1. amorphous In-Ga-Zn oxide (In:Ga:Zn = 1:1:4), O atom (bonded to 1 Ga and 3 Zn; 3.96 Å from the defect) at interstitial H (charge -1; as a hydroxyl; nearest metals Zn at 2.4 Å, Zn at 2.5 Å, Ga at 2.5 Å, Ga at 2.8 Å and In at 3.2 Å): HSE06 on r2SCAN geometries (remark: such values missed their lab check; a learned potential made the glass; it may ionize in a larger cell; metals trap two of the electrons, and in HSE06 such forms are almost never as stable as charge +1; includes a lasting rearrangement of the glass) C_Q(¹⁷O) -2.16 MHz